Calculated properties

With harmonic transition-state theory on optB88-vdW//rev-vdW-DF2, we obtain for CH3NH* → CH3* + NH* on Mo(110) (remark: the same calculation in rev-vdW-DF2 missed its lab check on barriers) a log10 of the forward rate constant in s⁻¹ (200 °C) of 0.8, a log10 of the forward rate constant in s⁻¹ (300 °C) of 3.0, a log10 of the forward rate constant in s⁻¹ (400 °C) of 4.5 and a log10 of the backward rate constant in s⁻¹ (300 °C, per site at unit coverages) of -9.0.
With rev-vdW-DF2//r2SCAN+rVV10, we obtain for (ethylcyclopentadienyl)(pyrrolyl)ruthenium adsorbed on a full inhibitor layer of butanethiol (bound by BuSH → C4H9S* + ½ H2; 5.7 per nm²), less one molecule per cell, on clean (0001) facet of Ru (1.57 nm² cell) (remark: not checked against measurements) a molecular adsorption energy (negative if bound) of -0.57 eV.
Calculations on the CsCl-type RuAl(110) / NaCl-type TaN(111) (11 atomic planes, Ta-terminated) / CsCl-type RuAl(110) junction (listed from the bottom up, matched at 8:12:8 surface cells, strained by up to 3%, each crystal's close-packed rows turned from the last one's by 7° then 7°) with PBEsol + Landauer transport (remark: the same calculation in r2SCAN missed its lab check on sharp joins of pure metals; an idealized interface; a layer is distorted or partly rebuilt) yield a specific resistance of 4.19 fΩ m², a mean electron reflection probability of 85.1 % and a Landauer conductance per area of 0.2031 ×10¹⁵ S/m².
With HSE06, we obtain for N on O's site in a stack of orthorhombic Hf0.5Zr0.5O2 between W(001) electrodes with 6.0 more O per nm² (1.3 Å from the electrode's outer plane at interface 2, at a site bonded to 1 Hf + 2 W, 7.5×10¹³ per cm²) (remark: one site in one model) a number of Bader electrons that the electrode gains from the defect of -0.21 and a Bader charge of the N atom of -1.52 e.
Calculations on a S atom occupying a Co lattice site in B20 cobalt monosilicide [P213, cubic] with RPBE (remark: not checked against measurements) yield a relaxation volume of 9.8 Å³, a slope of the formation energy with tensile biaxial strain in the (001) plane (minimum over orientations) of -173 meV/%, a slope of the formation energy with tensile biaxial strain in the (001) plane (maximum over orientations) of -140 meV/%, a slope of the formation energy with tensile strain under uniaxial stress along [100] (minimum over orientations) of -64 meV/% and a slope of the formation energy with tensile strain under uniaxial stress along [100] (maximum over orientations) of -40 meV/%.
With LAK on r2SCAN geometries, we obtain for an O atom (neighbours Ga at 1.85 Å (which has 4 O), In at 2.05 Å (5 O), Zn at 2.09 Å (5 O); 2.68 Å from the defect) at an O vacancy (charge +2; the missing O was bonded to 1 In, 1 Ga and 1 Zn; nearest metals Ga at 2.3 Å, In at 2.5 Å, Zn at 2.7 Å, Ga at 2.7 Å and Ga at 3.2 Å) in am-InGaZnO4 (remark: such values missed their lab check; a learned potential made the glass) a quadrupole coupling C_Q of ¹⁷O of 5.55 MHz and a field-gradient asymmetry η of 0.43.
With ωB97M-V/C-PCM//B3LYP-D4, we obtain for the conversion of NH2OH and Si(OH)3(CH2SiH3) to SiH3(CH3) and Si(OH)3(ONH2) in an aqueous medium (undissociated molecules at 1 mol/L in pure water, no explicit solvent) (remark: checked against only a few measurements) a Gibbs energy of reaction at 25 °C of -84.8 kJ/mol.
Calculations on electron-impact ion-pair formation from gas-phase LaO(OH) yielding LaO⁺ and OH⁻ with r2SCAN-D4//ωB97X-D3(BJ) (remark: not checked against measurements) yield a thermochemical threshold energy at 0 K of 8.32 eV.
With DD-PBE0, we obtain for hydrogen interstitial defect in a-In-Zn-O, In/Zn = 1/5 (remark: a learned potential made the glass; not checked against measurements; in r2SCAN it would probably ionise first at some sites; a larger cell would probably lower r2SCAN's barrier at some sites) a standard deviation over sites of the lowest single-hop barrier (charge -1, H moves among the metals) of 0.40 eV.
Calculations on Sr on Si's site in 3C-SiC [F-43m] (charge +2, 2 unpaired electrons) with HSE06 (remark: its small supercell probably lowers the symmetry; from a small supercell, whose images affect the defect strongly) yield an on-site force constant of Sr (softest direction) of 10.7 eV/Å², an on-site force constant of Sr (intermediate direction) of 12.2 eV/Å² and an on-site force constant of Sr (stiffest direction) of 12.4 eV/Å².
With TASK on r2SCAN+rVV10 geometries, we obtain for the Al(111)/wz-Al0.67Sc0.33N(0001)/Al(111) heterostructure under short-circuit conditions (8 cation planes thick, ordered alloy with zigzag chains of the rarer cation, fcc Al strained to fit the film, abrupt single-domain model, with 1/3 N added for each outermost cation at its top interface) (remark: not checked against measurements; an electrode reconstructed) a difference between the polarities in the two interfaces' mean electron barrier (polarized up minus down) of -0.21 eV.
Calculations on wurtzite-phase ZnO ((0001) film at 0% biaxial strain) with r2SCAN+rVV10 (remark: the same calculation in HSE06 missed its lab check) yield a calculated band gap of 1.21 eV.
With GGA-PBEsol, we obtain for a W atom occupying a Ru lattice site in cubic RuSi (ruthenium monosilicide) [Pm-3m, cubic] (remark: not checked against measurements) a formation energy relative to that of W's most stable site (extreme Ru-rich limit, where a native defect costs no energy) of 0.00 eV, a formation energy relative to that of W's most stable site (extreme Si-rich limit, where a native defect costs no energy) of 0.00 eV and a formation energy relative to that of W's most stable site (chemical potentials midway between their two extremes) of 0.00 eV.
Calculations on B at the Ir/TiN coincidence phase boundary with (111) planes facing each other and Ti-terminated TiN (one solute atom per 1.02 nm², matched at 16:13 surface cells, rotated by 13.9°, TiN strained by 0.8% and 0.8%) with r²SCAN (remark: not checked against measurements; an idealized interface, with no sites tried inside the TiN) yield a segregation energy from an interstitial site in bulk Ir (negative if bound) (most stable site) of -0.84 eV.
Calculations on the reaction AsH3(g) → AsH2* + H* (dissociative adsorption) at the two atoms of one dimer (bare Si and bare Si) on clean Si(001)-2×1, with one Ga atom in the nearest like top site that isn't bonded to the site (2.36 nm² cell) with transition-state theory on r2SCAN+rVV10 (remark: this method missed its lab check on barriers) yield a log10 of the rate of crossing the barrier in s⁻¹ (from the gas at 1 Torr, per free site, 400 °C) of 4.5, a log10 of the rate of crossing the barrier in s⁻¹ (from the gas at 1 Torr, per free site, 600 °C) of 4.1, a log10 of the rate of crossing the barrier in s⁻¹ (from the gas at 1 Torr, per free site, 800 °C) of 3.9, a log10 of the rate of crossing the barrier in s⁻¹ (from the gas at 1 Torr, per free site, 1000 °C) of 3.7, a log10 of the rate constant of crossing the barrier in s⁻¹ (from the adsorbed state, 400 °C) of 9.1 and a log10 of the rate constant of crossing the barrier in s⁻¹ (from the adsorbed state, 600 °C) of 9.9.
With ωB97M-V//ωB97X-D3(BJ), we obtain for gaseous ZrCl(OH)3 (name: chlorotrihydroxozirconium) (remark: a structure keeps a stray imaginary mode) a change in the cation's energy on relaxing from the neutral's geometry of -0.68 eV.
With optB88-vdW//r2SCAN+rVV10, we obtain for bis(ethylbenzene)molybdenum adsorbed on a full inhibitor layer of butylphosphonic acid (bound by BuPO3H2 → PC4H10O3* + ½ H2; 5.4 per nm²), less one molecule per cell, on clean (110) facet of W (1.48 nm² cell) (remark: not checked against measurements; the reference layer relaxed to a lower form) a molecular adsorption energy (negative if bound) of -0.84 eV.
With HSE06, we obtain for a Fe interstitial defect in beta-trisilicon tetranitride [P63/m, hexagonal] (net spin 2 μB at charge 0 and 3 μB at charge -1, in a metastable form at charge -1) (remark: such values missed their lab check) a relaxation energy (charge 0, from the geometry of charge -1) of 1.83 eV, a Huang Rhys factor (charge 0, from the geometry of charge -1) of 36, an effective phonon energy (charge 0, along the 0/-1 configuration coordinate) of 48 meV, an effective phonon energy (charge -1, along the 0/-1 configuration coordinate) of 48 meV and an emission width at 0 K (hole capture at charge -1) of 0.61 eV.
With RPBE on rescaled rev-vdW-DF2 geometries, we obtain for H in place of one Si atom 3.1 Å below the Si-terminated C54-TiSi2(111) surface (axes a < b < c, H sits at the side of the vacancy, whose formation is included) (remark: the same calculation in rev-vdW-DF2 missed its lab check on pure metals; the clean surface is partly reconstructed) a substitution energy (H taken from gaseous ½ H2, Si returned to solid Si) of 1.55 eV and a segregation energy (from the like site 4.4 Å deep, negative if this site is favored) of -0.37 eV.
Calculations on gas-phase negative ion formation via e⁻ + CrCl3 → CrCl2⁻ + Cl with PBE0-D3(BJ)//ωB97X-D3(BJ) (remark: not checked against measurements) yield a thermochemical threshold energy at 0 K of 0.37 eV.
Calculations on the complex formed by a C atom occupying a S lattice site and a H interstitial defect in 2H-molybdenum(IV) sulfide [P63/mmc, hexagonal] (2H polytype, at the measured lattice, charge -1, C3v symmetry, atom: the defect's C, with 1 H and 3 Mo as neighbours) with r²SCAN yield an on-site force constant (stiffest axis, with all other atoms held) of 48.4 eV/Å², an on-site force constant (middle axis, with all other atoms held) of 14.5 eV/Å² and an on-site force constant (softest axis, with all other atoms held) of 14.3 eV/Å².
With r2SCAN (VASP), we obtain for substitutional W solute on the Sc site at a coherent (111) twin boundary in cubic Al3Sc (scandium trialuminide) [Pm-3m, cubic] (a mirror twin, relative to its site in the bulk) (remark: not checked against measurements; the reference site may not be converged) a site energy (0.0 Å from the fault's middle, beside 12 Al) of 0.043 eV, a site energy (2.3 Å from the fault's middle, beside 12 Al) of -0.103 eV and a site energy (4.7 Å from the fault's middle, beside 12 Al) of 0.071 eV.
Calculations on N on O's site in HfO2 [Pca21] (in its lowest form at each charge) with DD-r2SCAN (remark: the supercell may bias an open shell's anisotropy; not checked against measurements) yield a lowest principal value of the elastic dipole (positive if it expands the crystal) (charge 0) of -0.4 eV, a middle principal value of the elastic dipole (positive if it expands the crystal) (charge 0) of 3.9 eV and a highest principal value of the elastic dipole (positive if it expands the crystal) (charge 0) of 4.9 eV.
Calculations on a Ti atom occupying a Ga lattice site in GaAs (gallium monoarsenide) (with the pure elements as reservoirs) with HSE06 (remark: a hybrid suits this metal reservoir poorly; not checked against measurements) yield a formation energy with Fermi level in mid gap of 0.35 eV, a most stable charge with Fermi level in mid gap of 0.00 e, a formation energy with Fermi level at valence band top (charge +1) of 0.08 eV, a formation energy with Fermi level at valence band top (charge 0) of 0.35 eV and a formation energy with Fermi level at valence band top (charge -1) of 1.55 eV.
Calculations on an O atom (bonded to 2 In and 1 Ga at 1.82 to 2.15 Å) in amorphous indium gallium zinc oxide with an atomic ratio of In:Ga:Zn = 2:2:1 (defect-free, quenched sample 7) with r2SCAN with semicore states (remark: such values missed their lab check; a learned potential made the glass; the sign means little, as η is near 1) yield a quadrupole coupling C_Q of ¹⁷O of 4.17 MHz.
Calculations on monoclinic (P21/c) HfO2 with In on 12.5% of the cation sites and Ta on 12.5% of the cation sites (stress-free, one quasi-random Hf24In4Ta4O64 cell) with r2SCAN+rVV10 (remark: not checked against measurements) yield an energy relative to the polar Pca21 phase of -31.1 meV per formula unit.
Calculations on the reaction LuF3⁺(g) → LuF2(g) + F⁺(g) with ωB97M-V//ωB97X-D3(BJ) (remark: not checked against measurements) yield a dissociation energy at 0 K of 11.41 eV.
With r2SCAN+rVV10, we obtain for the ligand transfer F* + TiCl4 → Cl* + TiFCl3, which hands Cl to a top Ga atom (originally bonded to 5 F) on 5-fold site on the GaF3(01-12) surface (2.01 nm² cell) (remark: this method missed its lab check on barriers; no saddle was found; the ligand ends on another atom) an activation barrier (from the adsorbed state) of 1.25 eV and an overall barrier (largest rise from any state to a later one, desorption included) of 1.25 eV.
With rev-vdW-DF2, we obtain for the surface reaction H2O(a) → OH(a) + H(a) on the Si termination of CoSi2(111) in the presence of 16.1 preadsorbed Si atoms per nm² (1.12 nm² cell) (remark: not checked against measurements) a reaction energy (each species adsorbed separately) of -1.26 eV.
With HSE06 on r2SCAN+rVV10 geometries, we obtain for B3-type AlN with cation-site occupancies of 16.7% Zn and 16.7% Si (stress-free, one quasi-random Al32Zn8Si8N48 cell) (remark: not checked against measurements) a highest filled level relative to the wurtzite phase's (aligned at the anions) of -0.38 eV and a lowest empty level relative to the wurtzite phase's (aligned at the anions) of -0.63 eV.
With r2SCAN+rVV10, we obtain for Al/Ta-codoped HfO2 in the antipolar Pbca phase, 12.5 cation% Al and 12.5 cation% Ta (stress-free, one quasi-random Hf24Al4Ta4O64 cell) an effective coordination number of Al of 5.2, a mean bond length of Al of 1.950 Å, an effective coordination number of Hf of 6.8, a mean bond length of Hf of 2.126 Å, an effective coordination number of Ta of 6.7 and a mean bond length of Ta of 2.044 Å.
Calculations on the reaction Rh(acac)(CO)2* + O* → Rh(acac)(CO)* + CO2* on Rh(111) (acac: acetylacetonate) with RPBE//rev-vdW-DF2 (remark: the saddle is only one stage's, and another may be higher; DFT didn't follow the whole path) yield an activation barrier from the separately adsorbed reactants of 1.32 eV.